Computed values

## Mg4NiZn in Fmmm, Sn substituting for Zn, 1 in 4
DFT-r2SCAN results
substitution energy E_sub: -0.16 eV

## Ba4Au5Ge3 in Cm, neutral Ge vacancy (next to 3 Au), 36-atom cell, from the pure elements
DFT-HSE06 results
remark: doubtful: it includes the strain energy of another functional's geometry
formation enthalpy: 1.14 eV

## InGaSSe(1 0 0) surface in Pmn2_1, 5.8 Å film
DFT-r2SCAN results
E_vac − E_CBM: 4.09 eV

## NiPtAl in Pnma
PET-OMat-S (machine-learned potential) results
formation energy from the elements: -0.74 eV atom⁻¹

## VIr2(0 0 1) surface in I4_1/amd, 17.3 Å film
DFT (LDA) results
remark: doubtful
work function φ: 5.38 eV

## TiNbZnSn in Pmmm
DFT-PBEsol results
near-Fermi-level density of states (DOS, window half-width ≈ 0.4 eV): 0.527 states/eV per atom

## TaNi3 in P63/mmc, V substituting for Ta, 1 in 6
DFT-r2SCAN results
near-Fermi-level density of states (DOS, window half-width ≈ 0.4 eV): 0.568 states/eV per atom

## La3Pt2AuIn3 in P-62m
r²SCAN+rVV10 results
near-Fermi-level density of states (DOS, window half-width ≈ 0.4 eV): 0.572 states/eV per atom

## KAuO2 in Cmcm, neutral Li interstitial, 48-atom cell
r²SCAN+D3(BJ) results
total spin magnetic moment of the cell: 1 Bohr magnetons
highest spin magnetic moment among all atomic sites: 0.111 Bohr magnetons

## SrCuInSe3(0 0 1) surface in P2_1/m, 17.0 Å film
MACE-MPA-0 (machine-learned potential) results
surface energy σ: 0.29 J/m²

## SnSi2Ge3 in Pmm2
DFT-HSE06 results
computed widest band gap in the vicinity of the Fermi level: 0.447 eV
computed HOMO-LUMO gap: 0.447 eV

## Mo9Pt2Ag in P2/m, neutral Pt-on-Mo antisite (site 1 of 4), 24-atom cell, from the pure elements
DFT-HSE06 results
remark: doubtful: it includes the strain energy of another functional's geometry
formation enthalpy: -0.87 eV